Calculated properties

According to r2SCAN with spin–orbit coupling, Li$_{5}$Pt$_{2}$H$_{9}$ (I4/mcm, no. 140) has a magnitude of the valence-band spin splitting of 0.00 meV, a linear spin-splitting coefficient for holes of 0.00 eV Å, a spin-splitting energy ΔE (CB) of 0.00 meV and a CB spin-splitting coefficient α of 0.00 eV Å. According to r²SCAN, lintisite (Na$_{3}$LiTi$_{2}$Si$_{4}$O$_{14}$·2H$_{2}$O) has an average Na Bader charge of 0.89 e, an average Li Bader charge of 0.90 e, an average Ti Bader charge of 2.37 e, an average H Bader charge of 0.61 e, an average Si Bader charge of 3.33 e and an average O Bader charge of -1.50 e.